orthorhombic La6Au5Zn (Immm, no. 71) by r2SCAN -> absorption of a small sphere in water (400 to 700 nm) 32 μm²/μm³, absorption of a small sphere in water (700 to 1350 nm) 6.5 μm²/μm³
cubic ZrCoPtIn (F-43m, no. 216) by r2SCAN -> absorption of a small sphere in water (400 to 700 nm) 9.9 μm²/μm³, absorption of a small sphere in water (700 to 1350 nm) 3.8 μm²/μm³
rhombohedral Ga2Sn3 (R-3c, no. 167) by r2SCAN -> absorption of a small sphere in water (400 to 700 nm) 5.5 μm²/μm³, absorption of a small sphere in water (700 to 1350 nm) 1.6 μm²/μm³
tetragonal YIr4B4 (P42/n, no. 86) by r2SCAN -> absorption of a small sphere in water (400 to 700 nm) 11 μm²/μm³, absorption of a small sphere in water (700 to 1350 nm) 4.9 μm²/μm³
Ca3PtIn3Ge2 (P-62m) by r2SCAN -> absorption of a small sphere in water (400 to 700 nm) 15 μm²/μm³, absorption of a small sphere in water (700 to 1350 nm) 3.8 μm²/μm³
tetragonal LaSnTe (I4/mmm, no. 139) by r²SCAN+rVV10 -> absorption of a small sphere in water (400 to 700 nm) 16 μm²/μm³, absorption of a small sphere in water (700 to 1350 nm) 8.2 μm²/μm³
hexagonal BaRh6Si4 (P-6m2, no. 187) by r2SCAN -> absorption of a small sphere in water (400 to 700 nm) 14 μm²/μm³, absorption of a small sphere in water (700 to 1350 nm) 4.0 μm²/μm³
orthorhombic YbOsO3 (Cmcm, no. 63) by r2SCAN -> absorption of a small sphere in water (400 to 700 nm) 5.3 μm²/μm³, absorption of a small sphere in water (700 to 1350 nm) 5.9 μm²/μm³
tetragonal Sc2PtGa8 (P4/mmm, no. 123) by r2SCAN -> absorption of a small sphere in water (400 to 700 nm) 12 μm²/μm³, absorption of a small sphere in water (700 to 1350 nm) 4.2 μm²/μm³
tetragonal Mg5In4 (I4/mmm, no. 139) by r2SCAN -> absorption of a small sphere in water (400 to 700 nm) 4.6 μm²/μm³, absorption of a small sphere in water (700 to 1350 nm) 1.6 μm²/μm³
monoclinic Y6SnBi2Te3 (C2/m, no. 12) by r²SCAN+rVV10 -> absorption of a small sphere in water (400 to 700 nm) 13 μm²/μm³, absorption of a small sphere in water (700 to 1350 nm) 8.9 μm²/μm³
Sr2Ir4Sn3Sb (P-4m2) by r2SCAN -> absorption of a small sphere in water (400 to 700 nm) 24 μm²/μm³, absorption of a small sphere in water (700 to 1350 nm) 4.8 μm²/μm³
tetragonal Pt3AuZn8 (I4/mmm, no. 139) by r2SCAN -> absorption of a small sphere in water (400 to 700 nm) 18 μm²/μm³, absorption of a small sphere in water (700 to 1350 nm) 2.8 μm²/μm³
orthorhombic PdAu5Zn2 (Pbam, no. 55) by r2SCAN -> absorption of a small sphere in water (400 to 700 nm) 21 μm²/μm³, absorption of a small sphere in water (700 to 1350 nm) 3.6 μm²/μm³
A15 Nb3Te by r2SCAN -> absorption of a small sphere in water (400 to 700 nm) 8.7 μm²/μm³, absorption of a small sphere in water (700 to 1350 nm) 3.0 μm²/μm³
SrNiSi (P213) by r2SCAN -> absorption of a small sphere in water (400 to 700 nm) 22 μm²/μm³, absorption of a small sphere in water (700 to 1350 nm) 5.6 μm²/μm³
monoclinic Pd3Zn7 (C2/m, no. 12) by r2SCAN -> absorption of a small sphere in water (400 to 700 nm) 27 μm²/μm³, absorption of a small sphere in water (700 to 1350 nm) 1.9 μm²/μm³
orthorhombic SrZn2GaSi (Imm2, no. 44) by r2SCAN -> absorption of a small sphere in water (400 to 700 nm) 9.7 μm²/μm³, absorption of a small sphere in water (700 to 1350 nm) 7.2 μm²/μm³
Mg2CuGa6 (C2/m) by r2SCAN -> absorption of a small sphere in water (400 to 700 nm) 7.1 μm²/μm³, absorption of a small sphere in water (700 to 1350 nm) 1.9 μm²/μm³
rhombohedral Zr3NbN4 (R-3m, no. 166) by r2SCAN -> absorption of a small sphere in water (400 to 700 nm) 52 μm²/μm³, absorption of a small sphere in water (700 to 1350 nm) 0.98 μm²/μm³
Sr2Sb2Te (I4/mmm) by r²SCAN+rVV10 -> absorption of a small sphere in water (400 to 700 nm) 30 μm²/μm³, absorption of a small sphere in water (700 to 1350 nm) 2.3 μm²/μm³
monoclinic Mg3RhIn (C2/m, no. 12) by r2SCAN -> absorption of a small sphere in water (400 to 700 nm) 16 μm²/μm³, absorption of a small sphere in water (700 to 1350 nm) 6.2 μm²/μm³
Sc3Mg5 (Im-3m) by r2SCAN -> absorption of a small sphere in water (400 to 700 nm) 23 μm²/μm³, absorption of a small sphere in water (700 to 1350 nm) 6.4 μm²/μm³
Sr3Zn9In2 (Immm) by r2SCAN -> absorption of a small sphere in water (400 to 700 nm) 15 μm²/μm³, absorption of a small sphere in water (700 to 1350 nm) 3.7 μm²/μm³